Calculated properties

When a Ga atom (bonded to 5 O at 1.88 to 2.16 Å) in a-InGaZnO4 cooled at a rate of 3 × 10¹² K/s (defect-free quenched configuration #4) is calculated with HSE06 on r2SCAN geometries (remark: such values missed their lab check; a learned potential made the glass), the ⁷¹Ga NMR quadrupolar coupling parameter C_Q is -11.7 MHz.